Computed values

crystal	symmetry	functional	density [g/cm³]	energy above competing phases [meV/atom]	cohesive energy [eV/atom]	lab value
sodium orthoniobate	C2/m	r2SCAN+rVV10	3.93	-113	5.17	density 3.84 g/cm³ (monoclinic)